formula	symmetry	system	method	result
alpha-Hg2MoO4	C2/c	+1.6% uniaxial strain along [001]	r2SCAN+rVV10	longest distance from O to its first shell of neighbours 1.902 Å; mean transverse strain -0.581 %
monoclinic lanthanum lutetium oxide	P2_1/m, No. 11	biaxially strained by -1% in the (001) plane	GGA-PBEsol	longest distance from O to its first shell of neighbours 2.453 Å; strain normal to the (001) plane 1.287 %
orthorhombic manganese dioxide	Pnnm, No. 58	ε_[001] = +3%, uniaxial	GGA-PBEsol	longest distance from O to its first shell of neighbours 1.885 Å; mean transverse strain -0.910 %
orthorhombic IrWO5	Amm2, No. 38	biaxially strained by +0.8% in the (001) plane	r²SCAN	longest distance from O to its first shell of neighbours 2.087 Å; strain normal to the (001) plane -0.308 %
monoclinic BST50	Cm, No. 8	biaxially strained by +4.5% in the (001) plane	GGA-PBEsol	longest distance from O to its first shell of neighbours 2.287 Å; strain normal to the (001) plane -3.114 %
monoclinic InGaO3	C2/m, No. 12	biaxially strained by -1.6% in the (001) plane	GGA-PBEsol	longest distance from O to its first shell of neighbours 1.868 Å; strain normal to the (001) plane 1.208 %
α-cadmium sulphate	Pmn2_1, No. 31	ε_[001] = -4.5%, uniaxial	GGA-PBE	longest distance from O to its first shell of neighbours 1.499 Å; mean transverse strain 0.986 %
triclinic In8GeSiO16	P-1, No. 2	at 4 gigapascals	GGA-PBEsol	longest distance from O to its first shell of neighbours 2.292 Å; change in volume -4.664 %
monoclinic LaTa3O9	C2/m, No. 12	ε_[010] = -1%, uniaxial	GGA-PBEsol	longest distance from O to its first shell of neighbours 2.126 Å; mean transverse strain 0.333 %
orthorhombic calcium ferrite	Cmcm, No. 63	ε_[001] = +1%, uniaxial	GGA-PBEsol	longest distance from O to its first shell of neighbours 2.084 Å; mean transverse strain -0.213 %
monoclinic GeSiO4	C2/m, No. 12	at 6 gigapascals	GGA-PBEsol	longest distance from O to its first shell of neighbours 1.905 Å; change in volume -2.216 %
TaNbO5	Pmc21	-3% uniaxial strain along [100]	GGA-PBEsol	longest distance from O to its first shell of neighbours 2.129 Å; mean transverse strain 0.596 %
orthorhombic Pb3HfTi2O9	Cmmm, No. 65	at 4 gigapascals	r²SCAN	longest distance from O to its first shell of neighbours 2.059 Å; change in volume -2.114 %
orthorhombic-II hafnia	-	biaxially strained by -0.75% in the (100) plane	r²SCAN	longest distance from O to its first shell of neighbours 2.276 Å; strain normal to the (100) plane 0.572 %
orthorhombic HInO2	Pmn2_1, No. 31	ε_[001] = +3%, uniaxial	GGA-PBEsol	longest distance from O to its first shell of neighbours 1.432 Å; mean transverse strain -0.825 %
HfGeO4	Cmmm	-	GGA-PBEsol	longest distance from O to its first shell of neighbours 2.101 Å